r2SCAN meta-GGA predicts that CuW23N48 (C222, No. 21) has an E_f of -0.17 eV per atom.

r2SCAN meta-GGA predicts that KCr4O8 (I4/m) has an E_f of -2.27 eV per atom.

r2SCAN meta-GGA predicts that TcRu3 (P63/mmc, No. 194) has an E_f of -0.07 eV per atom.

r²SCAN+rVV10 predicts that AgSn2Se3 (C2/m, No. 12) has an E_f of -0.37 eV per atom.

DFT (PBEsol) gives CoV2Se4 (C2/m, No. 12) an E_f of -0.65 eV per atom.

r²SCAN+rVV10 predicts that Bi5S8 (F-43m) has an E_f of -0.30 eV per atom.

r2SCAN meta-GGA predicts that TiMo2B2 (P4/mbm) has an E_f of -0.68 eV per atom.

r2SCAN meta-GGA gives Mg2GaSbN4 (Pmn21, No. 31) an E_f of -0.56 eV per atom.